Simulation summary

Within DFT (r2SCAN), monoclinic ordered PbS0.6Te0.4 (C2/m, monoclinic) is found to have a formation energy from the elements of -0.59 eV per atom.

Within PET-OMat-S (machine-learned potential), Mo2AlC MAX phase (P63/mmc) is found to have a formation energy from the elements of -0.20 eV per atom.

Within AM05, rhombohedral Al7P4Sb3 (R3, rhombohedral) (remark: doubtful: it includes the strain energy of another functional's geometry) is found to have a formation energy from the elements of -0.30 eV per atom.

Within DFT (PBEsol), Rb2LuScS4 (P2/m) is found to have a formation energy from the elements of -1.83 eV per atom.

CaCdPH (P63mc) was studied in MS-B86bl, where its formation energy from the elements equals -0.56 eV per atom.

Within PBEsol+SOC, tetragonal Fr3ScF6 (I4/m, tetragonal) (remark: doubtful: it includes the strain energy of another functional's geometry) is found to have a formation energy from the elements of -3.24 eV per atom.

monoclinic Hg2Cd4TeSSe4 (Cm, monoclinic) was studied in DFT (PBEsol), where its formation energy from the elements equals -0.42 eV per atom.

tetragonal CsMgAs (P4/nmm, tetragonal) was studied in PET-OMAD-S (machine-learned potential), where its formation energy from the elements equals -0.69 eV per atom.

Within DFT (r2SCAN), rhombohedral NaIrSe2 (R-3m, rhombohedral) is found to have a formation energy from the elements of -0.73 eV per atom.

Within SevenNet-0 (machine-learned potential), monoclinic K2YInO4 (P2/m, monoclinic) is found to have a formation energy from the elements of -2.18 eV per atom.

Within DFT (r2SCAN), rhombohedral ordered PbS0.25Se0.5Te0.25 (R3m, rhombohedral) is found to have a formation energy from the elements of -0.63 eV per atom.

Within BEEF-vdW, monoclinic ordered Al0.5In0.5P0.25As0.75 (C2/m, monoclinic) is found to have a formation energy from the elements of -0.07 eV per atom.

Within SevenNet-0 (machine-learned potential), trigonal SrMgAu2Si2 (P-3m1, trigonal) is found to have a formation energy from the elements of -0.50 eV per atom.

orthorhombic ScPtCu (Cmcm, orthorhombic) was studied in DFT (LDA) (remark: doubtful: it includes the strain energy of another functional's geometry), where its formation energy from the elements equals -0.79 eV per atom.

orthorhombic ordered In0.5Al0.5BN2 (Pmm2, orthorhombic) was studied in DFT (r2SCAN), where its formation energy from the elements equals -0.55 eV per atom.

Within hybrid DFT (HSE06), orthorhombic ordered NbW0.5Mo0.5 (Cmm2, orthorhombic) (remark: doubtful: it includes the strain energy of another functional's geometry) is found to have a formation energy from the elements of -0.05 eV per atom.